With r²SCAN, we obtain for substitutional boron on the magnesium site paired with substitutional fluorine on the oxygen site in rock-salt magnesium monoxide (charge state +2) (remark: such values missed their lab check, which had only other elements) an initial-state Mg 2p core-level shift (CLS) in binding energy vs. pristine bulk, mean over 2 atoms 2.3 Å from the defect centre of 1.25 eV, an initial-state Mg 2p core-level shift (CLS) in binding energy vs. pristine bulk, mean over 2 atoms 2.7 Å from the defect centre of 0.75 eV, an initial-state Mg 2p BE shift vs. pristine bulk (one atom, 2.9 Å from defect center) of 1.09 eV, an initial-state Mg 2p BE shift vs. pristine bulk (one atom, 3.5 Å from defect center) of 0.78 eV and an initial-state Mg 2p core-level shift (CLS) in binding energy vs. pristine bulk, mean over 2 atoms 3.6 Å from the defect centre of 1.06 eV.